## La6Si2AsTe3 (space group C2/m)
r²SCAN+rVV10 results
reflectivity (450 nm): 34 %
reflectivity (550 nm): 32 %
reflectivity (633 nm): 28 %
reflectivity (650 nm): 28 %

## CuLi₆B₄O₁₀ (space group P1)
DFT-r2SCAN results
second-order elastic constant C<sub>24</sub>: 1.8 GPa
second-order elastic constant C<sub>25</sub>: -1.6 GPa
second-order elastic constant C<sub>26</sub>: -37.3 GPa
second-order elastic constant C<sub>34</sub>: -19.9 GPa
second-order elastic constant C<sub>35</sub>: 6.4 GPa
second-order elastic constant C<sub>36</sub>: -6.9 GPa